With PBE+U, we obtain for a neutral fluorine interstitial defect in alpha-Sn [Fd-3m] (32-atom supercell) an average DOS within approximately ±0.4 eV of the Fermi level of 0.137 states/eV per atom. With DFT (PBEsol), we obtain for Cs₄SnGeCl₁₂ [R-3m] a volume per atom of 30.3 Å3/atom. With DFT (PBE), we obtain for a nitrogen-on-oxygen substitution in rock-salt ZnO (substituted fraction x = 1/16) (remark: doubtful: the moment doesn't fit the electron count, so bands are partly filled on this k-mesh) a total spin magnetic moment of the cell of 0.812 Bohr magnetons and a maximum site-projected spin moment of 0.236 Bohr magnetons. With r2SCAN meta-GGA, we obtain for a sulfur-on-oxygen substitution in alpha-Mn₃O₄ (substituted fraction x = 1/16) (remark: not the ground state; doubtful: it includes the strain energy of another functional's geometry) a substitutional energy of 2.81 eV. With revPBE, we obtain for a (010) film of ZrO2 (about 8 Å thick, with Ti for the outermost Zr) a CBM depth below vacuum of 2.56 eV. Calculations on an indium-on-silicon substitution (site 2 of 4) in ordered Si₁.₅Ge₀.₅C [Pmm2] (substituted fraction x = 1/12) with DFT (PBEsol) yield a substitutional energy of 0.13 eV. With PBE+D3, we obtain for SnGeSb₄Te₈ [Cm] (remark: doubtful: the gap is so narrow that the bands may be crossed or inverted) a calculated direct band gap of 0.169 eV. With WC, we obtain for the (0001) surface plane of alpha-quartz SiO₂ [P3₂21] (9.1-Å-thick slab) an ionisation energy of 8.38 eV. As measured, SiO2 (amorphous) has an ionisation energy of 9.4 eV.